Crystal & Space group & Case & Theory & Remark & Surface formation energy [J m⁻²] \\
\hline
K2Cd2O3 & P21/c & (001) surface & r²SCAN & - & 0.5 \\
Ge$_{3}$La$_{5}$N (10$\bar{1}$1) & P6$_{3}$/mcm & - & r²SCAN+rVV10 & perhaps lowered by a distortion & 1.1 \\
Bi$_{2}$FeNaO$_{6}$ (01$\bar{1}$2) & R3 & - & r²SCAN+U & may be polar & 0.8 \\
GaNi$_{2}$Y (201) & Pnma & spin polarization neglected & r²SCAN+rVV10 & - & 1.8 \\
Mn$_{3}$Pt (10$\bar{1}$3) & P6$_{3}$/mmc & - & r²SCAN & - & 1.7 \\
Ge$_{2}$Mg$_{5}$Sr (130) & Immm & - & r²SCAN & - & 0.8 \\
KLiSe (001) & P4/nmm & - & r²SCAN & - & 0.2 \\
Cu$_{4}$O$_{2}$P$_{4}$Th$_{3}$ (107) & I4/mmm & - & r²SCAN & - & 0.9 \\
Al$_{2}$Ca$_{5}$Sb$_{6}$ (010) & Pbam & - & r²SCAN & - & 0.7 \\
As$_{2}$BaGeO$_{8}$ (201) & C2/m & - & r²SCAN & - & 0.7 \\
MgBe4Te5 & P3m1 & (21-30) surface & r²SCAN+rVV10 & - & 0.4 \\
BaLiTe$_{3}$Y (130) & Cmcm & - & r²SCAN+rVV10 & - & 0.5 \\
Fe9Lu2Er(10-11) surface & R-3m, #166 & - & r²SCAN & - & 1.9 \\
C$_{3}$Cs$_{2}$O$_{9}$Sr$_{2}$ (100) & I2$_{1}$3 & - & r²SCAN+rVV10 & - & 0.6 \\
Fe5Ni2 & I4/mmm & (001) surface & r²SCAN & - & 2.2 \\
As$_{16}$Be$_{8}$NbSn$_{7}$ (101) & I$\bar{4}$ & - & r²SCAN & may be polar & 0.8 \\
Ge$_{2}$InY$_{2}$ (210) & P4/mbm & - & r²SCAN & - & 0.8 \\
Ca$_{2}$GePd$_{3}$ (11$\bar{2}$3) & R$\bar{3}$m & - & r²SCAN+rVV10 & - & 1.2 \\
CaGa$_{8}$Ni$_{4}$ (310) & I4/mmm & spin polarization neglected & r²SCAN & - & 1.2 \\
AlIn$_{2}$N$_{3}$ (100) & I$\bar{4}$m2 & - & r²SCAN+rVV10 & - & 1.9 \\
Ti6ZnGa & P-6m2 & (30-31) surface & r²SCAN & - & 1.9 \\
ScRhSb & F-43m & (110) surface & r²SCAN & - & 1.3 \\
O$_{24}$Pb$_{8}$Ti$_{3}$Zr$_{5}$ (010) & Pm & - & r²SCAN & - & 0.8 \\
AsAuSr (11$\bar{2}$4) & P6$_{3}$/mmc & - & r²SCAN & - & 0.7 \\